{"formula": "gas-phase reaction AlEt3(py) → AlEt3 + pyridine", "case": "py: pyridine", "xc": "PBE0-D3(BJ)", "Al-N bond length to the leaving ligand in the reactant [Å]": 2.048, "total Wiberg-Mayer bond order to the leaving ligand": 0.42, "k_rel (relaxed force constant) of the bond undergoing dissociation [N/m]": 110, "q_Bader(LG), reactant (LG = leaving group) [e]": 0.01, "D_e (frozen fragment geometries) [kJ/mol]": 147}
{"formula": "gas-phase reaction AlF3(py) → AlF3 + pyridine", "case": "py: pyridine", "xc": "PBE0-D3(BJ)", "Al-N bond length to the leaving ligand in the reactant [Å]": 1.969, "total Wiberg-Mayer bond order to the leaving ligand": 0.42, "k_rel (relaxed force constant) of the bond undergoing dissociation [N/m]": 166, "q_Bader(LG), reactant (LG = leaving group) [e]": 0.06, "D_e (frozen fragment geometries) [kJ/mol]": 227}